First-principles data

Crystal & Method & Result \\
\hline
substitutional Se on Si site 2 (2 Ti and 3 Si neighbors) in layer 2 of the a-Ti₀.₅₀Si₀.₅₀/Si interface (sample 14) & PET-MAD (a learned potential, unrelaxed) & E_seg relative to the bulk -0.698 eV \\
Ga in a film-side void at the interface of amorphous Ti₀.₃₃(Si,Ge)0.67 on Si₀.₅Ge₀.₅ (sample 1, site 1, coordinated by 4 Ge and 1 Si) & r²SCAN (VASP, relaxed) & E_seg relative to the bulk 0.0168 eV; electron barrier height shift 0.00538 eV; extra volume due to the impurity atom 1.92 Å³ \\
In for Si in plane 1 (site 1, with 4 Si as neighbours) at a contact of amorphous Ti0.50Si0.50 on Si, sample 8 & r²SCAN (VASP, relaxed, spin orbit: False) & E_seg relative to the bulk -0.927 eV; electron barrier height shift 0.0611 eV; extra volume due to the impurity atom 5.52 Å³ \\